Simulation summary

## NaErS<sub>2</sub> (10-14) deposited on AgCuS (010)
r2SCAN+rVV10 with HSE06 band edges results
remark: 4f levels left out
valence offset (film less substrate): 0.17 eV
conduction offset (film less substrate): 2.17 eV

## a-Lu<sub>0.8</sub>Al<sub>0.2</sub>O<sub>1.5</sub>/GaN
dielectric-dependent PBE0 results
remark: a learned potential made the glass
calculated insulator gap: 5.730 eV

## Bi_(Ge,Si) at the PtSi(110)/Si<sub>0.5</sub>Ge<sub>0.5</sub>(111) interface, 1.25×10¹⁴ per cm²
r²SCAN results
remark: the Fermi level reaches a band edge; a lone dopant may differ; an idealized interface; this method failed its lab check
shift of the electron barrier (doped less clean): -0.06 eV

## InGaSb<sub>2</sub> (112) [zincblende (110)]/CdZnTe<sub>2</sub> (100) [zincblende (110)] junction, lattice match 3
r2SCAN+rVV10 results
work of separation: 0.96 J/m²
shortest distance across: 2.61 Å
interface dipole: -0.15 eV

## Au<sub>3</sub>Pd gate electrode on a-HfO<sub>2</sub>
r²SCAN results
remark: a learned potential made the glass
work function of the parted electrode: 5.172 eV
unrelaxed work of separation: 0.681 J/m²

## ZnSnP<sub>2</sub> (100) deposited on CuBr (100), lattice match 2
HSE06 results
remark: not checked against measurements
valence offset (film less substrate): 0.62 eV
conduction offset (film less substrate): 0.17 eV

## ZrN (100)/BaGeF<sub>6</sub> (10-10) junction
r2SCAN+rVV10 results
shortest distance across: 2.02 Å
interface dipole: -1.67 eV

## Al<sub>4</sub>C<sub>3</sub> (0001)/SrMg<sub>2</sub>Bi<sub>2</sub> (0001) junction
r2SCAN+rVV10 results
work of separation: 0.67 J/m²
shortest distance across: 2.42 Å
interface dipole: -0.65 eV

## F as an interstitial at the interface of SiO2 on 4H-SiC(0001), 1.74×10¹⁴ per cm²
HSE06 results
remark: a nearly equal site gives another shift; an idealized interface; this method failed its lab check
segregation energy (from the interior of 4H-SiC): -3.03 eV
potential step from the dopant (rise of SiO2's bands against SiC's): 0.00 eV

## Ca<sub>3</sub>VN<sub>3</sub> (100)/LiOH (001) junction
r2SCAN+rVV10 results
work of separation: 0.83 J/m²
shortest distance across: 1.02 Å
interface dipole: 0.50 eV

## Ti<sub>5</sub>Si<sub>3</sub> (10-10)/monoclinic BiVO<sub>4</sub> (010) junction
r2SCAN+rVV10 results
remark: this method failed a lab check: work of separation
work of separation: 3.12 J/m²

## In<sub>0.375</sub>Ga<sub>0.625</sub>As<sub>0.375</sub>P<sub>0.625</sub>/AlAs, pseudomorphic on GaAs(001)
HSE06+SOC results
electron barrier from the first layer into the second: 0.089 eV
hole barrier from the first layer into the second: 0.323 eV
calculated first layer's gap: 1.560 eV
calculated second layer's gap: 1.971 eV

## NbIr<sub>3</sub> (110)/HfC (100) junction
r2SCAN+rVV10 results
work of separation: 3.60 J/m²
shortest distance across: 2.10 Å
contact potential: 0.48 eV

## interstitial oxygen segregated at the NiSi<sub>2</sub>(110)/Si(110) interface, 1.59×10¹⁴ per cm²
HSE06 results
remark: an idealized interface; the same calculation in r2SCAN failed its lab check
segregation energy (from the interior of Si): -0.04 eV
segregation energy (from the interior of NiSi2): -1.55 eV
partition energy (inside NiSi2 less inside Si): 1.51 eV
shift of the electron barrier (doped less clean): -0.06 eV

## TaN-terminated Ta<sub>2</sub>N (−12−11) (ε-Fe2N type) covered by Ir (111)
r2SCAN+rVV10 results
spacing: 2.19 Å

## W (100)/ML GeS junction
r2SCAN+rVV10 results
remark: the sheet didn't stay whole
unrelaxed work of separation: 5.217 J/m²
spacing: 1.631 Å
work function of the contact: 4.225 eV
change of vacuum level on adding the sheet: 0.135 eV

## CaF<sub>2</sub> (110) (fluorite type) covered by Ru (0001)
r2SCAN+rVV10 results
spacing: 2.32 Å

## Ni<sub>3</sub>B–AlN (000-1) interface
r²SCAN results
interface energy: 2.34 J/m²

## GaN/In0.0625Al0.75Ga0.1875N on GaN(0001)
HSE06+SOC results
electron barrier from the first layer into the second: 0.703 eV
calculated first layer's gap: 3.223 eV
calculated second layer's gap: 4.361 eV

## Cl_i at the Ge/Si(110) heterointerface, 1.59×10¹⁴ per cm²
r²SCAN results
remark: another sort of site lies lower
energy relative to the main interface site (as an interstitial, in the interior of Si): 0.12 eV
energy relative to the main interface site (in place of Ge, in the first atomic layer of Ge): -0.09 eV
energy relative to the main interface site (in place of Ge, in the second atomic layer of Ge): -0.04 eV
energy relative to the main interface site (as an interstitial, in the interface): 0.00 eV
energy relative to the main interface site (in place of Ge, in the interior of Ge): -0.14 eV
energy relative to the main interface site (as an interstitial, in the interior of Ge): 0.00 eV

## Fm-3m BaS(100) on P21/c La2SiO5(010)
r2SCAN+rVV10 results
work of separation: 0.63 J/m²
shortest distance across: 2.63 Å
interface dipole: -0.29 eV

## In<sub>0.5</sub>Ga<sub>0.5</sub>As<sub>0.4375</sub>P<sub>0.5625</sub>/AlP, pseudomorphic on GaAs(001)
HSE06+SOC results
electron barrier from the first layer into the second: -0.249 eV
hole barrier from the first layer into the second: 0.741 eV
calculated first layer's gap: 1.394 eV
calculated second layer's gap: 1.886 eV

## monolayer BiOBr on NbN(100)
r2SCAN+rVV10 with HSE06 band edges results
remark: this method failed a lab check: a barrier's change between two contacts, against spectra
hole barrier: 3.85 eV

## MgAg (110)/CuAl<sub>2</sub> (101) junction
r2SCAN+rVV10 results
work of separation: 2.06 J/m²
shortest distance across: 2.51 Å
contact potential: -0.49 eV

## hexagonal MoTe<sub>2</sub> (0001)/NaTmS<sub>2</sub> (0001) junction
r2SCAN+rVV10 results
work of separation: 0.28 J/m²
shortest distance across: 3.11 Å
interface dipole: 0.88 eV

## PtSSe/PbFI heterobilayer
HSE06 with r2SCAN's spin-orbit shift results
calculated lower sheet's gap: 2.774 eV
calculated upper sheet's gap: 2.111 eV

## Ta<sub>2</sub>C (0001)/cubic CdS (111)A junction
r2SCAN+rVV10 results
remark: this method failed a lab check: work of separation
work of separation: 3.16 J/m²

## SrP (10-10)/InVO<sub>4</sub> (001) junction
r2SCAN+rVV10 results
work of separation: 2.09 J/m²
shortest distance across: 2.40 Å
interface dipole: -0.61 eV

## TeO<sub>3</sub> (01-12) deposited on GeS (001)
r2SCAN+rVV10 with HSE06 band edges results
valence offset (film less substrate): -2.10 eV
conduction offset (film less substrate): -0.64 eV

## TiO2-terminated BaTiO<sub>3</sub> (001) (cubic perovskite type) covered by Ce (001)
r2SCAN+rVV10 results
spacing: 2.04 Å

## MgCu<sub>2</sub> (100) on top of Ca<sub>4</sub>As<sub>2</sub>O (001)
r2SCAN+rVV10 with HSE06 band edges results
remark: this method failed a lab check: a barrier's change between two metals on one substrate
electron barrier: 0.60 eV
hole barrier: 1.26 eV

## MgLa on 3C-SiC(001)
r²SCAN results
interface energy: 1.16 J/m²